Simulation summary

formula  symmetry  case  method  remark  result
La₂Pd₄GaAs₃ (lanthanum palladium gallium arsenide)  No. 21  Ag substituting for Pd (Ag_Pd) (site 3 of 3), 1 in 12  DFT (r2SCAN)  -  energy of substitution 1.36 eV
CsNa₂As (cesium sodium arsenide)  No. 59  neutral vacant Cs site (Va_Cs), 32-atom cell  DFT (r2SCAN)  -  mean outward NN displacement Δr around the defect -0.066 Å; maximum host-atom displacement 0.218 Å
KAgHfF6  P312  neutral He interstitial, 27-atom cell, from the pure elements  hybrid DFT (HSE06)  doubtful: it includes the strain energy of another functional's geometry  ΔEf 0.11 eV
Ti₆Al₂O (titanium aluminum oxide)  No. 225  neutral vacant Ti site (Va_Ti), 36-atom cell, from the pure elements  AM05  doubtful: it includes the strain energy of another functional's geometry  ΔEf 2.69 eV